Simulation summary

| Formula | Symmetry | Case | Theory | Result |
|---|---|---|---|---|
| ZnHfN2 | I-42d | - | PET-OMat-S (machine-learned potential) | softest optical mode frequency at q = 0 (negative if unstable) 128.7 cm^-1; average lattice thermal conductivity at 300 K 17.23 W/(m K); basal-plane (⊥ c) lattice thermal conductivity at T = 300 K 16.46 W/(m K); c-axis phonon thermal conductivity κph at T = 300 K 18.75 W/(m K); mean κ_lat of the monoisotopic crystal at T = 300 K 18.05 W/(m K) |
| KIrS2 | No. 160 | uniaxially strained by +1.5% along [0001] | r2SCAN meta-GGA | softest optical mode frequency at q = 0 (negative if unstable) 102.1 cm^-1 |
| Nb4Rh4Sn3Sb | P-43m | - | r2SCAN meta-GGA | softest optical mode frequency at q = 0 (negative if unstable) 73.96 cm^-1 |
| LiIrTe2 | No. 164 | - | DFT (PBEsol) | softest optical mode frequency at q = 0 (negative if unstable) 148.5 cm^-1 |